Compound & Case & Functional & Remark & Result \\
\hline
HNMe2 adsorbed on aminated monoclinic HfO2(001), with 3.8 bridging NH2 and 3.8 bridging OH per nm² & molecular adsorption, coverage 0.95 nm⁻² & rev-vdW-DF2//r2SCAN+rVV10 & not checked against measurements; the surface is metastable, as it has a lower form & electronic adsorption energy ΔE$_{ads}$, exothermic negative -0.70 eV \\
atomic F adsorbed on InP(100)-(2×2), ending in P dimers with one H each & adsorbate density 0.72 nm^-2 & ωB97M-V//r2SCAN+rVV10 & not checked against measurements; a bond of the surface opens & electronic adsorption energy ΔE$_{ads}$, exothermic negative -3.24 eV; energy of adsorption from half an isolated F$_2$ molecule -2.43 eV \\
SiHCl$_3$ on am-SiO$_2$ with a surface OH concentration of 4.1×10¹⁴ cm⁻² & molecular adsorption, coverage 0.69 nm⁻² & RPBE-D3//r2SCAN+rVV10 & the same calculation in r2SCAN+rVV10 missed its lab check; one small patch, and a learned potential made the glass; the surface is metastable, as it has a lower form & electronic adsorption energy ΔE$_{ads}$, exothermic negative -0.59 eV \\
SiH$_3$N(CH$_3$)$_2$ on the Si-terminated IrSi(011) surface (axes b < a < c) & - & rev-vdW-DF2 & this method missed its lab check; a pose with a barely broken bond is lower; some starts fell apart, so it may be short-lived & adsorbate binding energy (negative = attractive) -1.49 eV; E$_f$ (vs. CH$_4$(g), NH$_3$(g), SiH$_4$(g), H$_2$(g)) 0.13 eV \\
AuMe3(PMe3) adsorbed on hydroxylated α-Al2O3(0001), with 15.3 bridging OH per nm² & molecular adsorption, coverage 0.73 nm⁻² & r2SCAN+rVV10 & not checked against measurements & electronic adsorption energy ΔE$_{ads}$, exothermic negative -1.10 eV \\
SiClF3 adsorbed on Si-terminated Mo3Si(110) & - & RPBE//rev-vdW-DF2 & the same calculation in rev-vdW-DF2 missed its lab check & adsorbate binding energy (negative = attractive) 0.14 eV; E$_f$ (vs. HF(g), SiH$_4$(g), HCl(g), H$_2$(g)) -4.02 eV \\
SiH$_4$ adsorption on diamond(100)-(2 × 1) with both dimer atoms each bearing one H & molecular adsorption, coverage 0.99 nm⁻² & RPA@PBEsol//r2SCAN+rVV10 & not checked against measurements & electronic adsorption energy ΔE$_{ads}$, exothermic negative -0.12 eV \\
EtSH adsorbed on Co(0001), with a full layer of H in fcc hollows & coverage 1.19 per nm², intact & r2SCAN+rVV10 & not checked against measurements & electronic adsorption energy ΔE$_{ads}$, exothermic negative -0.38 eV \\
SiMe3(OMe) adsorbed on TiN(111), with a full layer of O in the places of the next N, and H on one O in three & molecular adsorption, coverage 1.08 nm⁻² & rev-vdW-DF2 & not checked against measurements; an idealized termination & electronic adsorption energy ΔE$_{ads}$, exothermic negative -0.83 eV \\
BuPO3H2 adsorbed on Mo(110), with half a layer of O in threefold hollows (2×1) & molecular adsorption, coverage 0.55 nm⁻² & r2SCAN+rVV10 & not checked against measurements; at best metastable, as a reacted form is lower in r2SCAN+rVV10 & electronic adsorption energy ΔE$_{ads}$, exothermic negative -2.46 eV \\
Al(NMe2)3 adsorbed on hydroxylated anatase TiO2(001), with 4.7 terminal OH per nm² & coverage 0.78 per nm², intact & ωB97M-V//r2SCAN+rVV10 & not checked against measurements; the real surface's reconstruction is left out; counts from the monomer, though the vapour can be largely dimers; at best metastable, as a reacted form is lower in r2SCAN+rVV10 & electronic adsorption energy ΔE$_{ads}$, exothermic negative -2.13 eV \\
atomic Br adsorbed on Si(100)-(2×1), with one Cl on each dimer atom & coverage 0.85 per nm² & r2SCAN+rVV10 & not checked against measurements; a bond of the surface opens & electronic adsorption energy ΔE$_{ads}$, exothermic negative -1.01 eV; energy of adsorption from half an isolated Br$_2$ molecule 0.15 eV \\
NiF$_2$ on Ni-terminated δ-Ni$_2$Si(100), indexed with b < a < c & - & rev-vdW-DF2 & this method missed its lab check; a pose with a barely broken bond is lower; some starts fell apart, so it may be short-lived & adsorbate binding energy (negative = attractive) -2.93 eV; formation energy with Ni(s), HF(g) and H$_2$(g) as reference states -0.37 eV \\
TaBr$_5$ adsorbed on the Al-terminated Al$_3$Ta(110) surface pre-covered by 7.2 Br nm⁻² & slab cell with a surface area of 1.4 nm² & optB88-vdW//rev-vdW-DF2 & the same calculation in rev-vdW-DF2 missed its lab check on clean surfaces; the surface itself rearranges; may include a further rebuilding of the surface & adsorbate binding energy (negative = attractive) -0.65 eV \\
surface-bound CH$_3$OH on silicon-terminated tetragonal WSi$_2$(112) & - & rev-vdW-DF2 & this method missed its lab check & adsorbate binding energy (negative = attractive) -0.72 eV; E$_{form}$ (ref. CH$_4$(g), H$_2$O(g), H$_2$(g)) 0.46 eV \\
Ru(chd)(CO)3 adsorbed on Ru(0001) precovered with 7.5 NH per nm² & 1.59 nm² cell, chd: 1,3-cyclohexadiene & RPBE//rev-vdW-DF2 & the same calculation in rev-vdW-DF2 missed its lab check on clean surfaces & adsorbate binding energy (negative = attractive) 0.10 eV; change in adsorption energy relative to the clean surface (positive = weaker binding) 1.30 eV \\
SiH$_4$ on hydroxylated SrO-terminated tetragonal SrTiO$_3$(001) with 3.3 μ2-OH (Sr–OH–Sr) and 3.3 lattice OH per nm² & molecular adsorption, coverage 0.83 nm⁻² & ωB97M-V//r2SCAN+rVV10 & not checked against measurements; the real surface's reconstruction is left out; the surface is metastable, as it has a lower form & electronic adsorption energy ΔE$_{ads}$, exothermic negative -1.21 eV \\
NH$_3$ adsorbate on the clean (110) surface of tantalum & molecular adsorption, coverage 0.81 nm⁻² & RPA@PBEsol//r2SCAN+rVV10 & not checked against measurements & electronic adsorption energy ΔE$_{ads}$, exothermic negative -1.03 eV \\
SiCl4 adsorbed on zinc-blende ZnS(110), with one H2S for each top Zn, a third of them split into SH and H & molecular adsorption, coverage 0.82 nm⁻² & ωB97M-V//r2SCAN+rVV10 & not checked against measurements & electronic adsorption energy ΔE$_{ads}$, exothermic negative -0.47 eV \\
EtI adsorbed on bare monoclinic WO3(001) & molecular adsorption, coverage 0.92 nm⁻² & ωB97M-V//r2SCAN+rVV10 & not checked against measurements & electronic adsorption energy ΔE$_{ads}$, exothermic negative -0.82 eV \\
ZrCl$_4$ on 4H-SiC(0001) terminated by one H atom per surface Si atom & molecular adsorption, coverage 1.02 nm⁻² & ωB97M-V//r2SCAN+rVV10 & not checked against measurements & electronic adsorption energy ΔE$_{ads}$, exothermic negative -0.41 eV \\
SiH2(NEt2)2 adsorbed on fluorinated monoclinic ZrO2(-111), with 18.0 F per nm² & molecular adsorption, coverage 0.75 nm⁻² & RPBE-D3//r2SCAN+rVV10 & not checked against measurements; the surface is metastable, as it has a lower form; a bond of the surface opens & electronic adsorption energy ΔE$_{ads}$, exothermic negative -0.89 eV \\
MeOH adsorbate on a clean NiAl(110) surface & molecular adsorption, coverage 1.08 nm⁻² & rev-vdW-DF2 & the same calculation in r2SCAN+rVV10 missed its lab check & electronic adsorption energy ΔE$_{ads}$, exothermic negative -0.72 eV \\
cyclic CH$_2$CH$_2$CH$_2$CHCH adsorbed on the Si-terminated (10-11) surface of hexagonal MoSi$_2$ & - & r2SCAN+rVV10//rev-vdW-DF2 & the same calculation in rev-vdW-DF2 missed its lab check & adsorbate binding energy (negative = attractive) -1.68 eV; reaction energy of formation from gaseous CH$_4$ and gaseous H$_2$ 3.75 eV \\